Calculated properties

| compound | symmetry | method | result |
|---|---|---|---|
| Ca$_2$Ir$_3$PdGa$_4$ | P-4m2, No. 115 | DFT-r2SCAN | shear modulus 33.1 GPa; Young's modulus (Y) 91.4 GPa; transverse contraction ratio 0.38; mass density 9.50 g cm⁻³; inverse volume compressibility 124 GPa; universal anisotropy 0.24 |
| Ti$_4$PdAl$_5$ | P4/mmm, No. 123 | DFT-r2SCAN | shear modulus 72.6 GPa; Young's modulus (Y) 182 GPa; transverse contraction ratio 0.25; mass density 4.57 g cm⁻³; inverse volume compressibility 123 GPa; universal anisotropy 1.2 |
| Pb3Mg3(TeO6)(PO4)2 | P321 | DFT-r2SCAN | Pb 6s orbital occupancy per atom 1.9; DOS-weighted average of E − E$_{VBM}$ over occupied Pb 6s states -4.89 eV; Pb 6p orbital occupancy per atom 0.9; DOS-weighted average of E − E$_{VBM}$ over occupied Pb 6p states -2.70 eV; P 3p orbital occupancy per atom 1.0; DOS-weighted average of E − E$_{VBM}$ over occupied P 3p states -4.92 eV |
| La$_4$Cu$_3$Zn | Pmm2, No. 25 | DFT-r2SCAN | formation enthalpy -0.19 eV per atom |
| YPdZn | Cmcm, No. 63 | DFT-r2SCAN | width of the energy range where the principal components of Re ε differ in sign 0.00 eV; interband ε$_2$ averaged over 800–2500 nm 33 |
| CaMg$_3$Ga$_4$ | P4/mmm, No. 123 | DFT-r2SCAN | EFG V$_{zz}$ (Ca) -0.95 ×10²¹ V/m²; calcium electric field gradient (EFG) asymmetry parameter 0.00; Ca NQCC (absolute value) 0.934 MHz; highest pure quadrupole resonance frequency of calcium 0.200 MHz; EFG V$_{zz}$ (Ga) 1.53 ×10²¹ V/m²; gallium electric field gradient (EFG) asymmetry parameter 0.80 |
| Rb₂CeCl₈ (rubidium cerium chloride) | C2/m | r2SCAN+rVV10 | Rb 4p orbital occupancy per atom 6.0; DOS-weighted average of E − E$_{VBM}$ over occupied Rb 4p states -8.84 eV; Ce 5d orbital occupancy per atom 2.0; Ce 4f orbital occupancy per atom 1.0; DOS-weighted average of E − E$_{VBM}$ over occupied Ce 4f states -1.02 eV; Cl 3p orbital occupancy per atom 5.3 |
| In$_4$Sn$_5$ | C2/m, No. 12 | DFT-r2SCAN | partial DOS of In 5s states at E$_F$ per eV and In atom 0.088; partial DOS of In 5p states at E$_F$ per eV and In atom 0.32; partial DOS of Sn 5s states at E$_F$ per eV and Sn atom 0.055; partial DOS of Sn 5p states at E$_F$ per eV and Sn atom 0.34 |
| Cs$_3$InBr$_6$ | P4$_2$/m, No. 84 | r2SCAN+rVV10 | atomic volume 36.5 Å³/atom |
| Rb2MgFeH6 | P-3m1 | DFT-r2SCAN | distance between the nearest iron and hydrogen atoms 1.64 Å; distance between the nearest magnesium and hydrogen atoms 1.99 Å; distance between the nearest rubidium and hydrogen atoms 2.88 Å |
| Cs2CeCu3F12 | R-3m | r2SCAN+U | Cs 5p orbital occupancy per atom 6.0; DOS-weighted average of E − E$_{VBM}$ over occupied Cs 5p states -5.84 eV; Ce 5d orbital occupancy per atom 1.2; DOS-weighted average of E − E$_{VBM}$ over occupied Ce 5d states -3.57 eV; Ce 4f orbital occupancy per atom 0.8; DOS-weighted average of E − E$_{VBM}$ over occupied Ce 4f states -2.40 eV |
| MgZnIn | P6$_3$/mmc, No. 194 | DFT-r2SCAN | In NQCC (absolute value) 263 MHz; highest pure quadrupole resonance frequency of indium 43.8 MHz |